Computed values

* Co<sub>2</sub>YZn<sub>5</sub> [Immm]: DFT-r2SCAN bulk modulus 89 GPa
* Cu<sub>2</sub>Ni<sub>4</sub>Zn [C2/m]: DFT-r2SCAN bulk modulus 188 GPa
* Al<sub>6</sub>Cu<sub>2</sub>Ni [Immm]: DFT-r2SCAN bulk modulus 111 GPa
* As<sub>2</sub>O<sub>8</sub>SnSr [C2/m]: DFT-r2SCAN bulk modulus 62 GPa